DFT results

DFT-r2SCAN predicts that CrNi6Zn in P4/mmm has a shear modulus G of 94.2 GPa, an E of 243 GPa, a lateral contraction ratio ν of 0.29, a crystal density of 8.91 g/cm3, a K of 195 GPa and a universal anisotropic index of 0.78.